First-principles data

Q: What does PBEsol give for wurtzite-structure GaN containing 6.25 at.% zinc and 2.08 at.% molybdenum relative to total cations (relaxed lattice parameters and positions (zero stress), one Ga44Zn3MoN48 SQS, no configurational averaging) (remark: not checked against measurements)?
A: The piezoelectrically stiffened longitudinal sound velocity along the c axis is 7.67 km/s.

Task: estimate the harmonic transition-state theory on optB88-vdW//rev-vdW-DF2 result for the reaction Al(acac)(CH3)* → Al(CH3)* + acac* on Mo(321) (acac: acetylacetonate) (remark: the same calculation in rev-vdW-DF2 missed its lab check on barriers).
Answer: log10 of the forward rate coefficient in s⁻¹ at 200 °C 0.7, log10 of the forward rate coefficient in s⁻¹ at 300 °C 2.9, log10 of the forward rate coefficient in s⁻¹ at 400 °C 4.4 and 300 °C reverse rate constant per site at unit coverages, log10(k/s⁻¹) 2.0

Q: What does harmonic transition-state theory on rev-vdW-DF2 give for the reaction Ir(cod)(Cp)* + O* → Ir(cyclo[CCH2CH2CHCHCH2CH2CH])(Cp)* + OH* on Ir(111) (cod: 1,5-cyclooctadiene) (remark: this method missed its lab check on barriers; a lower path, on which other bonds change too, may exist)?
A: The common logarithm of the rate constant of the forward reaction in s⁻¹ per site, at 200 °C and unit coverages is 6.3, the common logarithm of the rate constant of the forward reaction in s⁻¹ per site, at 300 °C and unit coverages is 7.5, the common logarithm of the rate constant of the forward reaction in s⁻¹ per site, at 400 °C and unit coverages is 8.4 and the 300 °C reverse rate constant per site at unit coverages, log10(k/s⁻¹) is -12.0.

Q: What does r2SCAN give for O trapped at a vacancy of Al in Al3Sc in Pm-3m (O next to 3 Al and 2 Sc) (remark: not checked against measurements)?
A: The vacancy trapping energy of interstitial oxygen neglecting zero-point energy (positive when trapping is favorable) is 0.36 eV and the ZPE-corrected binding energy of interstitial oxygen to the vacancy (positive for attraction) is 0.38 eV.

Task: estimate the transition-state theory on HSE06-D3(BJ)//r²SCAN+rVV10 result for the reaction O-H* + Hf(MeCp)2Me(OMe) → O-Hf(MeCp)2(OMe)* + CH4 (Hf(MeCp)2Me(OMe) = methoxo(methyl)bis(methylcyclopentadienyl)hafnium) at a full inhibitor layer of bis(dimethylamino)dimethylsilane (bound by SiMe2(NMe2)2 + H* → SiC4H12N* + C2H7N; 2.1 per nm²) on amorphous SiO2 with 4.1×10¹⁴ OH/cm² (in-plane cell area 1.45 nm², pressure of the gas 10 Pa) (remark: not checked against measurements; one patch of a glass that a learned potential made; the slab has a lower form; with estimated vibrations).
Answer: base-10 logarithm of the per-site net rate in s⁻¹ at 150 °C, assuming no competing reactions -10.1, base-10 logarithm of the per-site net rate in s⁻¹ at 250 °C, assuming no competing reactions -8.6 and base-10 logarithm of the per-site net rate in s⁻¹ at 350 °C, assuming no competing reactions -7.6

Task: estimate the transition-state theory on ωB97M-V//r²SCAN+rVV10 result for the reaction O-H* + Hf(NO3)4 → O-Hf(NO3)3* + HNO3 on amorphous HfO2 with 6.7×10¹⁴ OH/cm² (in-plane cell area 1.19 nm², pressure of the gas 10 Pa) (remark: r2SCAN+rVV10 missed its lab check on sticking probabilities; a lower, reacted state exists; one patch of a glass that a learned potential made).
Answer: Arrhenius activation energy of the reaction from the adsorbed state at 250 °C 0.94 eV, log10 k_fwd (k_fwd in s⁻¹, adsorbed reactant) at 250 °C 4.0, common logarithm of the rate coefficient for the reverse process (per second) at 250 °C 9.3 and log10 γ (γ = reaction probability per collision) at 250 °C 0.0

Q: What does r2SCAN give for Sn-doped GaN (P63mc, 2.08% of Ga sites substituted, 9.2×10²⁰ cm⁻³) (periodic dopants in the neutral charge state, lattice vectors of the r2SCAN-relaxed undoped host, spin-orbit effects omitted) (remark: not checked against measurements)?
A: The ratio of doped to pristine band group velocity at the Fermi level, with supercell folding corrected for is 0.95, the band-unfolding weight on the Fermi surface is 81 %, the fraction of the band's weight on tin at the Fermi surface is 6.8 % and the site-projected band weight at the Fermi surface (replaced atom, before doping) is 0.7 %.

Q: What does PBEsol (partly with r²SCAN force constants) + T-matrix and Boltzmann transport give for O_Sb in zinc-blende aluminium antimonide (off-centre O configuration, q = -1, n_def = 1 × 10^20 cm^-3, phonon–electron scattering omitted) (remark: the same calculation in r2SCAN missed its lab check on dopants that give free carriers)?
A: The average defect scattering rate of 0.5 THz phonons from mass contrast alone is 0.059 ns⁻¹, the average defect scattering rate of 1 THz phonons from mass contrast alone is 0.96 ns⁻¹, the average defect scattering rate of 1.5 THz phonons from mass contrast alone is 7.8 ns⁻¹, the average defect scattering rate of 2 THz phonons from mass contrast alone is 32 ns⁻¹ and the average defect scattering rate of 3 THz phonons from mass contrast alone is 130 ns⁻¹.

Q: What does LAK on r²SCAN geometries give for an O atom (bonded to 2 Ga and 2 Zn; 3.01 Å from the defect) at an O vacancy (charge 0; the missing O was bonded to 1 In and 2 Ga; nearest metals Ga at 1.5 Å, Ga at 1.7 Å, In at 2.4 Å, In at 3.2 Å and Ga at 3.6 Å) in InGaZnO4 quenched into the amorphous state at 3 K ps⁻¹ (remark: such values missed their lab check; a learned potential made the glass)?
A: The NQCC C_Q for ¹⁷O is -2.46 MHz.

Q: What does LAK on r²SCAN geometries give for an H atom (neighbours Zn at 1.80 Å (which has 3 O); nearest O at 2.08 and 2.75 Å) with the most spin in its sphere at an O vacancy holding two H (charge +1; as two H on metals; the missing O was bonded to 1 In, 1 Ga and 2 Zn; nearest metals Ga at 1.7 Å, Zn at 1.9 Å, Zn at 2.3 Å, In at 2.8 Å and Zn at 3.5 Å) in a-InGaZnO (In:Ga:Zn = 1:3:2) (remark: a learned potential made the glass; this form is never the stable one in HSE06)?
A: The isotropic hyperfine constant A_iso of ¹H is 1085 MHz, the principal hyperfine parameter Aii of ¹H (smallest in magnitude) is 1080 MHz, the principal value of A(¹H) with the second-largest magnitude is 1086 MHz and the principal ¹H hyperfine coupling constant of greatest magnitude is 1090 MHz.

Task: estimate the ωB97M-V//ωB97X-D3(BJ) result for the gas-phase dissociative electron attachment e⁻ + OtBu → tBu + O⁻ (parent molecule: tert-butoxyl radical) (remark: not checked against measurements).
Answer: thermochemical threshold Eth(0 K) 2.50 eV

Task: estimate the PBEsol on r²SCAN geometries result for Al migration by the vacancy mechanism in HfN in Fm-3m (on Hf's site, paired with a vacancy of Hf) (remark: not checked against measurements).
Answer: impurity–vacancy binding energy (positive if attractive) 0.26 eV

Task: estimate the PW6B95-D3(BJ)//ωB97X-D3(BJ) result for MoCl4 + CH3 → MoCl3 + CH3Cl (abstraction, gas phase) (remark: the same calculation in ωB97M-V missed its lab check on activation energies).
Answer: quartet-path enthalpy barrier at 298 K measured from the separated reactants 26.2 kJ/mol

Q: What does B2GP-PLYP-D3(BJ)//ωB97X-D3(BJ) give for the gas-phase DEA reaction ZrHCl3 + e⁻ → ZrHCl2 + Cl⁻ (remark: not checked against measurements)?
A: The thermochemical threshold Eth(0 K) is 1.62 eV.

Task: estimate the HSE06 result for the B_C-V_C associate in 4H-carborundum in P63mc (4H polytype, charge 0, spin 1/2, on the quasi-cubic site of C and the quasi-cubic site of C, about C1 symmetry, nucleus: Si with 2 C at 1.87 Å and 1 B at 1.92 Å, 3.23 Å from the atom with the most spin) (remark: the isotropic part lacks core polarization).
Answer: weakest principal silicon-29 hyperfine coupling -76.8 MHz, ²⁹Si A-tensor principal component of second-largest magnitude -79.1 MHz and silicon-29 hyperfine interaction along the principal axis of strongest coupling -109 MHz

Task: estimate the LDA result for antipolar orthorhombic (Pbca) Hf0.5Zr0.5O2 doped with 37.5 cat.% Ti (relaxed lattice parameters and positions (zero stress), one Ti12Hf10Zr10O64 SQS, no configurational averaging) (remark: not checked against measurements).
Answer: minimum pseudocubic lattice parameter 4.842 Å, second-longest pseudocubic lattice parameter 4.914 Å and largest pseudocubic lattice parameter 5.090 Å